Calculated properties

Formula; Space group; Case; Functional; Remark; Surface energy [J/m2]
Pb₂HgF₆ (110); Immm, orthorhombic; 10.0 Å film; HSE06; -; 0.2
LaCoC; P21/c; (010) surface, 9.3 Å film; HSE06; doubtful: it includes the strain energy of another functional's geometry; 1.2
MgPtAgGa (110); F-43m, cubic; 11.1 Å film; r2SCAN; -; 0.9
Sr₂ScO₃Cl (100); P4/nmm, tetragonal; 4.1 Å film; r2SCAN; -; 0.8
perovskite-type CdGeO₃ (001); -; 10.5 Å film; HSE06; -; 0.9
MnFe₃Co (110); Imm2, orthorhombic; 7.9 Å film; PBEsol; doubtful; 2.9
BaCdO₂ (001); Pnma, orthorhombic; 11.9 Å film; HSE06; -; 0.8
Mo₃RuCo₂Si₃ (11-20); P3m1, trigonal; 3.9 Å film; r²SCAN+rVV10; doubtful: it includes the strain energy of another functional's geometry; 2.4
BaAg₂Zn₂ (100); I4/mmm, tetragonal; 4.7 Å film; PET-MAD-S 1.6 (machine-learned potential); -; 0.7
Ga₃Bi (10-10); P6₃/mmc, hexagonal; 5.7 Å film; r2SCAN; doubtful: it includes the strain energy of another functional's geometry; 0.3
Hf₅Fe₄Zn (110); P4/mmm, tetragonal; 4.4 Å film; PBEsol; -; 2.1
MoCr (110); Pm-3m, cubic; 6.3 Å film; PBEsol; -; 3.3
Ta₈W (100); I4/mmm, tetragonal; 19.6 Å film; PBEsol; -; 2.8
Pt₅Al (110); P4/mmm, tetragonal; 7.9 Å film; r²SCAN+SOC; doubtful: it includes the strain energy of another functional's geometry; 1.9
GaAlP₂ (001); P2₁/m, monoclinic; 19.3 Å film; r2SCAN; -; 0.5
Ca₂MnN₃ (001); P-1, triclinic; 11.5 Å film; PBEsol; -; 1.1